First-principles data

We ran HSE06 + SOC on conduction-band electrons in Al10Si2O19 in Pm and found that its Seebeck coefficient at 900 K (doping 1e+18 per cm³) is -560 μV/K, its Seebeck coefficient at 900 K (doping 1e+19 per cm³) is -362 μV/K and its Seebeck coefficient at 900 K (doping 1e+20 per cm³) is -170 μV/K.